formula & space group & system & theory & minimum interatomic distance r$_{min}$ for Ag-Ag pairs [Å] & minimum interatomic distance r$_{min}$ for Ag-Al pairs [Å] & minimum interatomic distance r$_{min}$ for Ag-Ni pairs [Å] & minimum interatomic distance r$_{min}$ for Al-Al pairs [Å] & minimum interatomic distance r$_{min}$ for Al-Ni pairs [Å] & minimum interatomic distance r$_{min}$ for Ni-Ni pairs [Å] \\
\hline
nickel monoaluminide & Pm$\bar{3}$m & randomly placed Ag atoms on Al sites, 2.8 per 100 lattice sites, or 6% of the Al sites & PBEsol & 2.83 & 2.74 & 2.53 & 2.80 & 2.37 & 2.68 \\